Calculated properties

compound  space group  system  theory  result
CuZn3  No. 139  -  r2SCAN+SOC  D(E) averaged from about 0.2 eV below to about 0.2 eV above E_F 0.213 states/eV per atom; Fermi velocity averaged over the Fermi surface 11.94 10⁵ m/s
Mo2TaTi2  No. 166  -  r2SCAN meta-GGA  D(E) averaged from about 0.2 eV below to about 0.2 eV above E_F 1.079 states/eV per atom; isotropically averaged Drude plasma energy 4.036 eV; intraband plasma frequency ω_p (E ∥ ab) 3.974 eV; intraband plasma energy for polarisation parallel to the c axis 4.158 eV; direction-averaged ρλ 9.833 10⁻¹⁶ Ω m²; basal-plane ρλ 10.07 10⁻¹⁶ Ω m²
L12 Ni3Pt  -  -  WC  D(E) averaged from about 0.2 eV below to about 0.2 eV above E_F 1.649 states/eV per atom; Fermi velocity averaged over the Fermi surface 2.529 10⁵ m/s; spin polarization near the Fermi level -61.46 %; max. atomic spin moment m_s 0.694 μ_B
HfZrRu2Sb2  P-4m2  +2.4% uniaxial strain along [110]  LAK  D(E) averaged from about 0.2 eV below to about 0.2 eV above E_F 1.282 states/eV per atom; strain energy 5.456 meV atom⁻¹; applied uniaxial stress (σ > 0 for tension) 3.360 GPa